rutile GeO2 (P42/mnm) doped with Mo on 6.25% of the Ge sites (2.2×10²¹ cm⁻³), periodic array of neutral dopants, at the undoped r2SCAN lattice, no spin-orbit coupling by r²SCAN (remark: not checked against measurements; one dopant per cell can't show mixed charge states) → number of delocalized host-band carriers per dopant atom 0.00
F-decorated α-quartz SiO2(0001), 9.7 F per nm², etch step (*O)SiF3 + Cl(g) → *O• + SiClF3(g) (Cl• breaking the last Si-O back bond, from the Si side; once the site has reacted with 1 HF), 1.44 nm² cell by HSE06-D3(BJ)//r²SCAN+rVV10 with a ωB97M-V cluster correction (remark: not checked against measurements; without the halogen atom's spin-orbit coupling) → pre-reaction adsorption energy, negative for a bound state -0.15 eV, overall reaction energy, separated reactants to separated products 1.47 eV, reaction energy from the separated reactants to the adsorbed products, before desorption 1.04 eV
wurtzite AlN (P63mc), Ca on Al's site next to O on N's site, in its lowest form at each charge by HSE06 (remark: not checked against measurements) → relaxation volume ΔV_rel of the 0 charge state 10.3 Å³, formation energy sensitivity to equibiaxial tensile strain in the (001) plane for the defect with charge 0, ∂E_form/∂ε -260 meV/%, rate of change of the formation energy with uniaxial-stress tensile strain along [100], q = 0, lowest value over orientations -104 meV/%, strain derivative of the defect formation energy for uniaxial stress along [100] (tensile strain positive), charge state 0, maximum over defect orientations -69 meV/%
layered hexagonal (held flat) AlN with Li on 8.33% of the cation sites and Ti on 16.7% of the cation sites, stress-free, one quasi-random Al36Ti8Li4N48 cell by r²SCAN+rVV10 → volume per cation 19.97 Å³, c/a axial ratio 1.237